- rutile VO2 (100) surface (P42/mnm), 4.6-Å-thick slab: DFT-LDA (remark: doubtful) work function φ 5.7 eV [expt.: VO2 (P21/c): work function = 4.81 eV]
- monoclinic intermetallic Mg2Zn (110) surface (C2/c), 8.6-Å-thick slab: GGA-PBE work function φ 3.5 eV
- Heusler LiAg2In (110) surface (Fm-3m), 4.7-Å-thick slab: r²SCAN work function φ 3.7 eV
- intermetallic Zr2Ag, (001) surface slab, ca. 12 Å thick: WC work function φ 3.1 eV
- intermetallic AuAg3, (0001) surface slab, ca. 10 Å thick, outermost silver exchanged for copper: GGA-PBEsol work function φ 4.8 eV
- beryllium aluminum boride (BeAlB), (110) surface slab, ca. 9 Å thick, outermost aluminum exchanged for thallium: PBEsol+D3 work function φ 4.5 eV
- monoclinic NiP2 (001) surface, 7.3-Å-thick slab: r²SCAN work function φ 5.2 eV
- tetragonal Fe2B (101) surface, 4.8-Å-thick slab: DFT-LDA work function φ 4.3 eV [expt.: Fe2B (I4/mcm): work function = 3.3 eV]
- cubic Ra (110) surface (Im-3m), 17.9-Å-thick slab: GGA-PBEsol work function φ 2.4 eV
- MoSi2-type Hf2Cu (110) surface (I4/mmm), 6.6-Å-thick slab: r2SCAN+rVV10 work function φ 4.1 eV
- HfPtSe2Te2 (Pm), sheet, 1 layer: PBE+D3(BJ) (remark: doubtful) work function φ 4.3 eV
- tetragonal barium iron phosphide (BaFe2P2) (I4/mmm), (100) slab, 7.6-Å-thick slab: GGA-PBEsol (remark: doubtful) work function φ 3.9 eV
- monoclinic hafnium vanadium selenide (Hf2VSe6) (C2/m), two-dimensional (2D) nanosheet, number of layers: 1: DFT-LDA work function φ 5.6 eV
- tetragonal hafnium germanide (Hf3Ge2) (P4/mbm), (100) slab, 3.6-Å-thick slab: GGA-PBEsol work function φ 4.0 eV
- cubic K (110) surface (Im-3m), 14.8-Å-thick slab: GGA-PBE (remark: doubtful: the k-mesh, or the interpolation on it, may be too coarse) work function φ 2.4 eV [expt.: work function = 2.39 eV (single crystal, (110) face)]
- Si2CO2, Ga_Si center in a sheet, 1 out of 8: PBE+D3(BJ) (remark: doubtful) work function φ 7.2 eV
- fluorite-type CoSi2 (Fm-3m), (111) surface, 9.3 Å film: GGA-PBE work function φ 5.2 eV [expt.: CoSi2 (Fm-3m): work function = 4.4 eV]
- orthorhombic titanium silicide (TiSi2) (Immm), (010) slab, 8.5-Å-thick slab: RPBE work function φ 4.2 eV [expt.: TiSi2 (Fddd): work function = 3.95 eV]
- monoclinic tungsten molybdenum silicide (W2MoSi6) (C2/m), (001) slab, 13.4-Å-thick slab: r²SCAN work function φ 4.0 eV
- trigonal TaGeSi (0001) surface (P3212), 8.9-Å-thick slab: r²SCAN work function φ 4.3 eV
- tetragonal Cd (001) surface (I4/mmm), 7.2-Å-thick slab: GGA-PBEsol work function φ 4.0 eV [expt.: Cd (hexagonal close packed, P63/mmc): work function = 4.22 eV]
- Ru (Fm-3m), (001) surface, 9.4 Å film: DFT-LDA work function φ 5.2 eV [expt.: Ru (P63/mmc): work function = 5.52 eV ((001) face)]
- trigonal SnGe4C (11-20) surface (P3m1), 7.7-Å-thick slab: r²SCAN work function φ 4.3 eV
- cubic intermetallic Mo3Ni (111) surface (Pm-3m), 6.6-Å-thick slab: GGA-PBEsol work function φ 4.9 eV